Calculated properties

crystal	symmetry	theory	Bader partial charge averaged over Sc sites [e]	Bader partial charge averaged over Ti sites [e]	Bader partial charge averaged over Al sites [e]
ScTiAl2	P4/mmm	DFT (r2SCAN)	1.27	0.72	-1.00